1. Br6 Cs2 In1 Sc1 (Fm-3m): r²SCAN+rVV10 net moment 0.00 μB per atom
2. Be2 K2 S4 Te1 (C2/m): r2SCAN net moment 0.00 μB per atom
3. Mg2 Si1 (P-62m): r2SCAN net moment 0.00 μB per atom
4. B1 Ca1 Ru1 (P4/nmm): r2SCAN net moment 0.00 μB per atom
5. In3IBr2 (Cmcm): r²SCAN+rVV10 net moment 0.00 μB per atom
6. Al1 K2 Nb1 O5 (P63/mmc): r2SCAN net moment 0.00 μB per atom
7. Nb1 O6 Tc1 (R3): vdW-DF-cx net moment 0.00 μB per atom
8. P3 Pm2 Pt4 (I-4m2): r2SCAN (remark: 4f moments left out) net moment 0.00 μB per atom
9. Br1 H2 O2 Y1 (P21/m): rev-vdW-DF2 net moment 0.00 μB per atom
10. Rb4ThO4 (C2/m): r2SCAN net moment 0.00 μB per atom
11. Be2 Se3 Zn1 (Imm2): HSE06 net moment 0.00 μB per atom
12. Ga2 Os1 (I4/mmm): r2SCAN net moment 0.00 μB per atom